## Ge₂Sc₂Te₅ (space group P3̄m1), P3̄m1 ordering, 14% unlike pairs
hybrid DFT (HSE06) results
calculated band gap: 0.00 eV

## Sr₂HfTiO₆ (strontium hafnium titanium oxide) (space group P4/mcc)
SevenNet-0 (machine-learned potential) results
formation energy: -3.29 eV per atom

## MgZn₂S₃ (magnesium zinc sulfide) (space group P3m1)
rSCAN results
mean electron effective mass: 0.21 electron masses

## ordered Hf₀.₂₅Ti₀.₇₅O₂ (space group C2/m), +2% (100) biaxial strain, out-of-plane dimension fixed
DFT (PBE) results
hole mass (harmonic mean over directions): 2.567 m_e

## Pb2CuIn (space group P4/mmm)
DFT-LDA results
volume: 23.0 Å³ per atom

## ordered ZnS₀.₅Se₀.₅ (space group P6₃mc)
DFT (PBE) results
calculated band gap: 1.32 eV

## L12 Ni₃Ge
MS2 results
mean Fermi velocity: 1.757 10⁵ m/s

## La2Co3AuSi4 (space group P-4m2)
SevenNet-0 (machine-learned potential) results
elastic constant C44: 45.31 GPa